Compound, Space group, Case, Method, Result
intermetallic Mg2ScTa, Pmm2, +1.6% biaxial strain in the (001) plane, GGA-PBEsol, volume 20 Å³ per atom
Pb2TiSnO6, P4/mmm, -, GGA-PBEsol, calculated smallest direct gap 1.803 eV
ordered Sn0.5Si2.5Ge2C, Cm, +1.6% uniaxial strain along [100], GGA-PBE, volume 19 Å³ per atom
Tl2VCS, P-6m2, -, GGA-PBEsol, formation energy 0.3 eV per atom
Pt3NiGeSi3, Pm, -, GGA-PBE, shortest distance from Ge to its first shell of neighbours 2.453 Å; longest distance from Ge to its first shell of neighbours 2.815 Å
InGaSb2N4, P3m1, -, PET-OMAD-S (machine-learned potential), volume 17 Å³ per atom
intermetallic Cu5Ni2Pt, Pm, at 6 GPa, rVV10, density of states within about 0.2 eV of the Fermi level 0.664 states/eV per atom
intermetallic CoCu, P3m1, +1% biaxial strain in the (0001) plane, GGA-PBEsol, magnetic moment 0.8 μB per atom